Computed values

ThIr2Si2 (P4/nmm), +1.5% biaxial strain in the (001) plane | PBEsol | softest optical mode frequency at q = 0 (negative if unstable) 76.58 cm^-1